| Formula | Symmetry | Case | Theory | Remark | Result |
|---|---|---|---|---|---|
| α-Al2O3 | R-3c | interstitial Fe, net spin 0 μB at charge +2 and 1 μB at charge +1, in a metastable form at charge +1 | HISS | the spin is unsure; a lower electronic state was found; such values missed their lab check | PL band width W(0 K) for electron capture by the +2 state 0.90 eV; emission FWHM at 0 K for hole capture in charge state +1 0.88 eV |
| amorphous form of HfF$_4$ | - | ligand transfer F* + TiCl4 → Cl* + TiFCl3, which hands Cl to a top Hf atom (originally bonded to 6 F), 1.39 nm² surface cell | rev-vdW-DF2//r2SCAN+rVV10 | not checked against measurements; one site of one small amorphous model | pre-reaction adsorption energy, negative for a bound state -0.58 eV; energy change of reaction, separated reactants to products after desorption 0.01 eV; ΔE from separated reactants to adsorbed products, prior to desorption -0.51 eV; ΔE$_{des}$ of the gaseous product 0.52 eV |
| HfS2 (P-3m1) with As on 5.56% of the S sites (1.7×10²¹ cm⁻³) | - | bulk layered crystal, periodic array of neutral dopants, at the undoped r2SCAN+rVV10 lattice, no spin-orbit coupling | r2SCAN on r2SCAN+rVV10 geometries | not checked against measurements; its carriers are neither clearly free nor bound; the valence band edge is ill-defined | calculated ⟨E⟩ − E$_v$ of the impurity band in the bandgap 0.22 eV; calculated lower edge of the impurity band (IB) in the bandgap relative to E$_V$ -0.03 eV; calculated top of the impurity band in the band gap, measured from the valence band maximum 0.54 eV; filling fraction of the dopant-induced band in the gap 63 %; As contribution to the impurity band in the band gap 29 %; degree of localisation of the in-gap impurity band on the atoms neighbouring As 17 % |
| amorphous Ga-Zn-O with Ga:Zn = 1:5 | - | Zn atom (bonded to 3 O at 1.86 to 1.89 Å), pristine structure from quench run 4 | DFT-r2SCAN | such values missed their lab check; a learned potential made the glass | ⁶⁷Zn NMR quadrupolar coupling parameter C_Q 57.6 MHz; quadrupolar asymmetry 0.16 |
| adsorbed Cl monomer on ML 1T-HfS$_2$ | - | - | rev-vdW-DF2 | not checked against measurements | adatom binding energy relative to the free atom (negative = bound) -1.039 eV |
| layered hexagonal (held flat) GaN with Zn on 8.33% of the cation sites and Ge on 8.33% of the cation sites | - | stress-free, one quasi-random Ga40Zn4Ge4N48 cell | r2SCAN+rVV10 | not checked against measurements | a 3.303 Å; lattice constant c 4.696 Å |
| F-capped Si(111) with F bonded 1:1 to the top-layer Si atoms | - | C atom (bonded to H, N and C; one of 2 alike) of intact adsorbed pyridine, adsorption density 0.87 nm⁻² | r2SCAN ΔSCF on r2SCAN+rVV10 geometries | not checked against measurements; an idealized termination | initial-state part of the C 1s shift (relative to C bonded to H, N and C in gaseous pyridine) 3.03 eV |
| Cl on O's site in amorphous In-Zn oxide (In:Zn = 1:5) | - | mean over sites, Fermi level at the conduction band minimum, against ½Cl2 and ½O2 | DFT-r2SCAN | a learned potential made the glass; not checked against measurements; the sites that gave a value needn't be typical; some sites trap no further electrons; some of its traps are shallow in r2SCAN, and may ionise in a larger cell | E^f (q = -1) 3.47 eV |
| wurtzite AlN | P63mc | Ir on Al's site, net spin 0 μB at charge +2 and 1 μB at charge +1 | HISS | such barriers missed their lab check, and real ones can be far lower | hole capture barrier E$_b$ (classical, CCD, initial charge state q = +1) 0.40 eV; Marcus barrier for valence-band hole capture by the +1 charge state 0.33 eV |
| adsorbate-free Al (111) facet | - | surface Al atom (bonded to 5 Al, and to O and C of the adsorbate; 0.4 Å above the adsorbate-free surface's top heavy atom) beside reacted Mo(CO)6 (split into C6MoO5 (on Al) and O (on Al)), adsorption density 0.91 nm⁻² | RPBE ΔSCF on r2SCAN+rVV10 geometries | its lab check passed, but had no case like this; other products may be lower | Al 2p3/2 core-level binding energy (CLBE, Fermi-level reference, aligned to one measured peak) 72.89 eV; Al 2p3/2 relative binding energy (substrate line set to zero) 0.25 eV |
| Ti atom dissolved interstitially in amorphous Si$_3$N$_4$ | - | ground-state site in each structural model, averaged over models | r2SCAN+rVV10 on r2SCAN geometries | not checked against measurements; a learned potential made the glass; the guest binds to a flaw of the glass in some cells | (+/0) charge transition level above the VBM 1.77 eV |
| α-cristobalite SiO$_2$(101) surface with 4.9 single silanols/nm² | - | etch step (*O)SiF2(CH3) + H2O(g) → *OH + SiF2(CH3)(OH)(g) (H2O breaking the last Si-O back bond), 1.63 nm² surface cell | transition-state theory on HSE06-D3(BJ)//r2SCAN+rVV10 with a ωB97M-V cluster correction | r2SCAN+rVV10 missed its lab check on barriers | base-10 logarithm of the reaction rate in s⁻¹ per unoccupied site, starting from the gaseous reactant at 1 Torr and 25 °C -15.2; base-10 logarithm of the reaction rate in s⁻¹ per unoccupied site, starting from the gaseous reactant at 1 Torr and 250 °C -8.1; base-10 logarithm of the reaction rate in s⁻¹ per unoccupied site, starting from the gaseous reactant at 1 Torr and 600 °C -4.2; log10 of the rate constant in s⁻¹ for reaction from the adsorbed state at 25 °C -14.8; log10 of the rate constant in s⁻¹ for reaction from the adsorbed state at 250 °C -3.5; log10 of the rate constant in s⁻¹ for reaction from the adsorbed state at 600 °C 2.5 |
| heterobilayer of ZrSSe over ZrS$_2$, stacked AbC CaB, with atomic planes Se, Zr, S from the bottom up in the upper layer | - | atomic planes listed from the bottom, A/B/C for anions, layers strained to share one in-plane unit cell | r2SCAN+rVV10 | not checked against measurements | energy difference ΔE from the AbC AbC configuration 78.14 meV per unit cell; van der Waals gap (distance between facing atomic planes) 3.638 Å; electrostatic potential of the top vacuum region relative to the bottom one 73.1 mV |
| zinc blende Al0.67Sc0.33N with Mg on 4.17% of the cation sites and Ti on 4.17% of the cation sites | - | stress-free, one quasi-random Al28Sc16Ti2Mg2N48 cell | r2SCAN+rVV10 | not checked against measurements | a 4.553 Å |
| NiSi(010) (clean surface, Pnma indexing, b = shortest axis) | - | surface Ni atom (bonded to 6 Si, and to Ti of the adsorbate; 1.4 Å below the adsorbate-free surface's top heavy atom) beside intact adsorbed Ti(OMe)4, adsorption density 0.89 nm⁻² | PBEsol ΔSCF on r2SCAN+rVV10 geometries | its lab check passed, but had no case like this; the thin slab distorts; the surface is metastable, as it has a lower form; partly dissociated, with a bond stretched by over 18%; its calibration, in a metal, may not carry over | Ni 2p3/2 core-level binding energy (CLBE, Fermi-level reference, aligned to one measured peak) 853.43 eV |
| reaction Cu(dmap)2* + H* → Cu(dmap)* + Hdmap* on Al/Cu-terminated θ-CuAl2(101) | - | Hdmap: 1-dimethylamino-2-propanol, dmap: 1-dimethylamino-2-propoxide | harmonic transition-state theory on RPBE//rev-vdW-DF2 | a bond is so stretched that an adsorbate may be little more than its pieces; the barrier may be far too high, as the path may not begin at the reactant's lowest pose; only an estimate, as no saddle converged | log10 of the forward rate constant in s⁻¹ at 200 °C, per site at unit coverages 4.7; log10 of the forward rate constant in s⁻¹ at 300 °C, per site at unit coverages 6.1; log10 of the forward rate constant in s⁻¹ at 400 °C, per site at unit coverages 7.1 |
| methanol molecule adsorbed on the clean (100) surface of NiO | - | undissociated, 0.73 molecules/nm² | RPBE-D3//r2SCAN+rVV10 | not checked against measurements; no Hubbard U | E$_{ads}$ (negative for stable adsorption) -0.65 eV |
| wet-etch reaction in which aqueous HF$_2$⁻ breaks the Ge-Ge bond of germanium modeled as a GeH$_2$(GeH$_3$)-GeH$_3$ cluster | - | 1 extra explicit H2O, etchant concentration 1 mol/L, direct, adduct-free | ωB97M-V/C-PCM//B3LYP-D4 | this method missed its lab check; with so few waters the separated reactants lie too high, so the etchant seems too reactive | reactant-complex free energy at 25 °C, referenced to the free reactants 39.1 kJ/mol; Gibbs energy of the transition state relative to the separated reactants (2 Ge-F bonds form, Ge-Ge breaks and H transfer, 25 °C) 147.6 kJ/mol; relative free energy of the product complex (PC) at 25 °C, with the sum of the isolated reactants set to zero 40.7 kJ/mol |
| the reaction Mo((CH3)3CN)2(N(CH3)2)2* + H* → Mo((CH3)3CN)2(N(CH3)2)* + HN(CH3)2* on Si-terminated Mo5Si3(110) | - | - | rev-vdW-DF2 | this method missed its lab check; the saddle is only one stage's, and another may be higher; DFT didn't follow the whole path | activation energy relative to the separately adsorbed reactants 1.49 eV |
| amorphous In-Ga-O with In:Ga = 1:2 | - | In atom (bonded to 5 O; to 6 O without the defect; 2.49 Å from the defect) at an O vacancy (charge +2; the missing O was bonded to 2 In and 1 Ga; nearest metals Ga at 2.0 Å, In at 2.1 Å, In at 2.5 Å, In at 3.0 Å and In at 3.2 Å) | DFT-r2SCAN | such values missed their lab check, which had only other elements; a learned potential made the glass | nuclear quadrupole interaction constant C_Q(¹¹⁵In) 348 MHz; quadrupolar asymmetry 0.47 |
| beta-Ga$_2$O$_3$ | No. 12 | Li$_{\mathrm{Ga}}$-In$_{\mathrm{Ga}}$, net charge -1, electron spin 1/2, host Ga sites with 4 bonds to O averaging 1.84 Å and 6 averaging 2.00 Å, symmetry close to C1 | r2SCAN on HSE06 geometries | - | total spin population on the Ga atoms -0.01 electrons; total spin population on the In atoms -0.01 electrons; total spin population on the Li atoms 0.00 electrons; total spin population on the O atoms 1.02 electrons |
| trigonal Ta$_2$N | No. 162 | Fe$_{\mathrm{N}}$, energetically preferred site among the inequivalent ones | DFT-r2SCAN | not checked against measurements | Fe impurity formation energy, referenced to bulk Fe and N$_2$ 6.64 eV |
| InP | - | V$_{\mathrm{In}}$-Se$_{\mathrm{P}}$, charge -2, atom: P with 3 In at 2.52 to 2.53 Å, 2.2 Å from the defect | HSE06 ΔSCF on r2SCAN geometries | such values missed their lab check, which had only other elements; one k-point can split like atoms by about 0.3 eV | P 2p binding energy shift with respect to the pristine bulk -1.06 eV |
| orthorhombic RhSi | No. 62 | Mg diffusion via vacancies, substitutional on the Si site, paired with a Si vacancy, b < a < c setting | PBEsol on r2SCAN geometries | not checked against measurements; activation energies built on it missed their lab check | diffusion barrier along [010] 1.02 eV; E$_m$ (3D), upper bound 2.01 eV; peak energy of the highest impurity–vacancy exchange step, measured from the most strongly bound impurity–vacancy pair 0.44 eV |